Ag2 Al1 Ga1 Sc2 (space group Amm2) was studied in optPBE-vdW, where its calculated band gap equals 0.00 eV.
Within DFT (PBEsol), RbTlBa2Br6 (space group R3) is found to have a shear modulus (Hill average) of 3.88 GPa, a Young's modulus (Hill average) of 10.74 GPa, an elastic constant C11 of 24.65 GPa, an elastic constant C12 of 17.18 GPa and an elastic constant C13 of 12.94 GPa.
Within SevenNet-0 (machine-learned potential), Ba2H2O2ClBr (space group P3m1) (remark: without LO-TO splitting) is found to have a highest zone-center phonon frequency of 3656 cm⁻¹.
Within DFT (r2SCAN), Al3 Ti2 (space group C2/m) is found to have a density of 3.646 g/cm³, a mean distance to the nearest neighbour of 2.715 Å, a lattice constant a of 9.381 Å, a lattice constant b of 3.660 Å, a lattice constant c of 6.355 Å and a β of the conventional cell of 132.5 °.
Within SevenNet-l3i5+D3(BJ) (machine-learned potential), Bi3 Br4 Lu1 O4 (space group I4mm) is found to have a formation energy of -1.76 eV per atom.
C1 N1 Ta1 Ti1 (space group Pmn21) was studied in MACE-MPA-0 (machine-learned potential), where its formation energy equals -1.05 eV per atom.
Within PBEsol on HSE06 bands+SOC, Al1 B1 N1 P1 (space group P3m1) is found to have a hole mobility at 300 K (in the basal plane) of 265.0 cm²/(V s), a hole mobility at 300 K (along c) of 48.17 cm²/(V s), a hole mobility at 300 K (in the strained plane, on average) of 265.0 cm²/(V s) and a hole mobility at 300 K (normal to the strained plane) of 48.17 cm²/(V s).
Within B3PW91, BeS (beryllium sulfide) (space group P42/mnm) is found to have a calculated band gap of 4.72 eV. In experiments on BeS (F-43m), the band gap is 5.5 eV.